Computed values

tetragonal rutile stannic oxide, V_Sn, charge -2, spin 1, about Ci symmetry, nucleus: Sn with 6 O at 2.06 to 2.08 Å, 3.57 Å from the atom with the most spin, mean of 2 alike
functional: DD-PBE0 on HSE06 geometries
remark: this charge is never the stable one; the isotropic part lacks core polarization
Fermi contact term of the ¹¹⁹Sn hyperfine interaction: 11.7 MHz
anisotropic part (A∥ − a)/2 of the ¹¹⁹Sn hyperfine interaction: -0.42 MHz